According to RPBE on rescaled r²SCAN geometries, O bound to the N vacancy in TaTiN2 (space group I41/amd, tetragonal) (O next to 3 Ta and 3 Ti and 2 N, including the vacancy's formation, O taken from H2O with release of H2, removed N referred to the pure element) (remark: not checked against measurements; the real crystal is probably full of vacancies, unlike this ideal one) has a solution energy E_sol excluding zero-point energy of 1.02 eV and an energy of dissolution (r2SCAN ZPVE included) of 0.79 eV.